reconstructed m-HfO2(001) (initially bare) with 2.8 per nm² of O→2 Br substitutions, recoil ejection of HfBr from the surface, kick along the outward normal to the group HfBr as a whole, which has 3 Hf-O and 1 Hf-Br bonds to the surface and whose Hf lies 2.47 Å below the highest atom, 1.06 nm² cell at 0 K
functional: r²SCAN+rVV10 on r²SCAN geometries
remark: not checked against measurements
unrelaxed removal energy of neutral HfBr (all atoms fixed): 18.14 eV